HSE06 predicts that InZnAgTe3 (space group Cm, monoclinic) has an E_form of -0.47 eV/atom.
r2SCAN+rVV10 gives Al2SeO6 (space group P4_2/mnm, tetragonal) an E_form of -2.16 eV/atom.